Simulation summary

According to r2SCAN, Sc3Ga2Al4 in C2/m has an average Bader volume of Sc of 12.2 Å^3, an average Bader volume of Ga of 26.8 Å^3 and an average Bader volume of Al of 17.8 Å^3.